Calculated properties

compound  symmetry  system  functional  result
AlB3N4  P-4m2  +3% uniaxial strain along [110]  PET-OMat-S (machine-learned potential)  strain energy Es 9.178 meV atom⁻¹; uniaxial tensile stress (negative in compression) 14.41 GPa
KVBr6  F-43m  -  DFT (r2SCAN)  ΔEf -1.18 eV per atom
MgHgGe2As4  I-4  -  optPBE-vdW  ΔEf -0.11 eV per atom
Pt2Mo-type MoNi2  Immm  -  hybrid DFT (HSE06)  volume per atom 11.9 Å^3/atom
LiRhS2  P-3m1  +3% shear strain between [0001] and [1-100]  DFT (r2SCAN)  static dielectric constant 16.9
LuTaSe4  P2/c  -  r2SCAN+D3(BJ)  volume per atom 24.0 Å^3/atom
Mo3S3Se2Te  Cm  +0.75% biaxial strain in the (001) plane  r2SCAN+D3(BJ)  strain energy Es 1.622 meV atom⁻¹; average in-plane stress (tensile positive) 1.704 GPa
Mo2Ru2CN  Imm2  -  DFT-PBEsol  ΔEf 0.06 eV per atom